DFT results

PBEsol+U gives Cs substituting for Rb (12-fold site) in Rb3ErP2O8 [P-3m1] (16.7% Cs) a net spin moment of the cell of 6 μB and a largest spin moment on one atom of 2.963 μB.
DFT-PBEsol predicts that Ba3SrAu8Al4Sn4 [I4mm] (remark: doubtful) has a density of states within about 0.4 eV of the Fermi level of 0.458 states/eV per atom.
DFT-PBEsol predicts that a (101̄0)-oriented Hf₆GaSb₂ surface [P6̄2m, #189] (6.5 Å film) has a density of states within about 0.2 eV of the Fermi level of 1.250 states/eV per atom.
DFT-PBEsol predicts that CrVP₂O₈F₂ [P1̄, #2] has a largest spin moment on one atom of 2.211 μB.